Computed values

formula & space group & case & theory & remark & result & measured \\
\hline
zinc-blende GaP & F-43m & Na substituting for Ga, 12.5% Na & PBEsol & - & computed width of the largest electronic gap close to EF 0.994 eV; computed energy of the lowest unoccupied state relative to the highest occupied state 0.994 eV & undoped GaP (F-43m): band gap 2.24 eV (300 K) \\
cubic Ta3Mo5 & Im-3m & - & r2SCAN+SOC & - & volume per atom 16.4 A^3/atom & - \\
monoclinic IrSiTe(001) & P2_1/c & film 5.8 angstroms in thickness & r2SCAN & - & E_surf 1.07 J/m2 & - \\
hexagonal Co3PdNi2 & P-6m2 & - & PBEsol & - & net spin moment 1.17 μB/atom & - \\
tetragonal Sr2Pd5P2 & P4/mmm & strontium-site calcium (16-fold site), sublattice concentration 1/8 & r2SCAN & - & length of lattice vector a 4.250 Å; cell parameter along the c axis 8.866 Å; average distance from the impurity site to the 16 nearest atoms 3.146 Å; ΔV_atom/V_atom -0.797 % & - \\
SrCaGe & P4/nmm & (100) surface, 22.0 Å film & TASK & - & IP 2.47 eV & - \\
monoclinic Pt3Ag & C2/m & neutral antisite silver on the platinum sublattice (next to 3 Ag and 9 Pt), periodic cell with 36 atoms & r2SCAN+D3(BJ) & - & near-Fermi-level density of states (DOS, window half-width ≈ 0.4 eV) 0.970 states/eV per atom & - \\
L12 ScGa3 & Pm-3m & gallium-site tin, sublattice concentration 1/24 & vdW-DF2 & doubtful & near-Fermi-level density of states (DOS, window half-width ≈ 0.4 eV) 0.353 states/eV per atom & - \\
TaPd9Ga2 & P4/mmm & Hg substituting for Ga, 1 in 8 & r2SCAN & - & substitutional energy 1.25 eV & - \\
tetragonal LuAgTe2 & P-42_1m & - & HSE06 & - & length of lattice vector a 7.087 Å; cell parameter along the c axis 4.601 Å; density ρ 7.731 g cm⁻³; average nearest-neighbor distance 2.907 Å; shortest interatomic contact 2.870 Å & LuAgTe2 (trigonal, CuScS2 type, P3m1): density 8.06 g/cm³ (X-ray) \\
trigonal VMo2O8 & P-3m1 & - & PBEsol+SOC & - & near-Fermi-level density of states (DOS, window half-width ≈ 0.4 eV) 0.280 states/eV per atom; max. atomic spin moment ms 0.807 μB; maximum absolute local orbital moment 0.034 μB & - \\
tetragonal RhNi4 & I4/m & - & HSE06 & - & net spin moment 0.85 μB/atom & - \\
rhombohedral Sc4CoZnGa2 & R-3m & zinc-site cadmium, sublattice concentration 1/4 & r2SCAN & - & near-Fermi-level density of states (DOS, window half-width ≈ 0.4 eV) 0.449 states/eV per atom; spin polarization ratio near the Fermi energy 1.21 %; net magnetic moment of the simulation cell (spin only) 2.626 μB; max. atomic spin moment ms 1.686 μB & - \\
monoclinic InGaB3Sb5 & Cm & - & HSE06 & doubtful: it includes the strain energy of another functional's geometry & ΔEf 0.26 eV per atom & - \\
tetragonal Ca2Pt4Al3Si & P-4m2 & neutral antisite calcium on the platinum sublattice (site 1 of 3), periodic cell with 30 atoms & r2SCAN & - & near-Fermi-level density of states (DOS, window half-width ≈ 0.4 eV) 0.437 states/eV per atom & - \\
Ag6Al & R-3 & (0001) surface, 7.0 Å film & HSE06 & doubtful & near-Fermi-level density of states (DOS, window half-width ≈ 0.2 eV) 0.298 states/eV per atom & - \\
rhombohedral SrIrCuZn(11-20) & R3m & film 4.3 angstroms in thickness & optB88-vdW & - & near-Fermi-level density of states (DOS, window half-width ≈ 0.2 eV) 0.533 states/eV per atom & - \\
trigonal Y3Sb2Te & P-3m1 & - & OFR2 & doubtful: it includes the strain energy of another functional's geometry & ΔEf -1.40 eV per atom & - \\
orthorhombic Cs2TaBrCl3I2 & Fmm2 & - & r2SCAN & - & Debye temperature from elastic constants 115.0 K & - \\
tetragonal Ca2MgAu(110) & P4/mmm & film 7.6 angstroms in thickness & sX-LDA & - & computed energy band gap 0.00 eV & - \\
tetragonal TiRh5Zn2(100) & I4/mmm & film 7.8 angstroms in thickness & HSE06 & - & WF 4.73 eV & - \\
tetragonal InGa2Al2P5(100) & I-4m2 & film 7.8 angstroms in thickness & PBEsol & - & conduction band minimum below the vacuum level 4.30 eV & - \\
monoclinic Al3Ga5P2Sb6 & Pm & - & HSE06 & doubtful: it includes the strain energy of another functional's geometry & mixing enthalpy with respect to R3m Ga4PSb3 and R3m Al4PSb3 2.490 meV atom⁻¹ & - \\
cubic Hf2RuRh & Fm-3m & rhodium-site palladium, sublattice concentration 1/8 & PBEsol & - & near-Fermi-level density of states (DOS, window half-width ≈ 0.4 eV) 0.718 states/eV per atom & - \\